{"formula": "amorphous InGaZnO4 (cooled at 270 K/ps)", "case": "O atom (neighbours Ga at 1.82 Å (which has 4 O), Ga at 1.88 Å (4 O), In at 2.28 Å (6 O); 2.59 Å from the defect) at an O vacancy (charge 0; the missing O was bonded to 2 In and 1 Ga; nearest metals In at 1.7 Å, In at 2.1 Å, Ga at 2.4 Å, Ga at 3.1 Å and Ga at 3.4 Å)", "xc": "r2SCAN", "remark": "not checked against measurements; a learned potential made the glass; the structure isn't a minimum in HSE06; with the core hole its sign may differ", "initial-state O 1s binding-energy shift (relative to its element's mean in the defect-free film) [eV]": 0.60, "initial-state O 1s binding-energy shift (relative to the same atom without the defect) [eV]": 0.47}